Computed values

[PET-OMat-S (machine-learned potential)] orthorhombic nickel monosilicide (space group Pmmn, no. 59), (010)-oriented surface, t_film = 8.1 Å: surface energy σ = 1.67 J m-2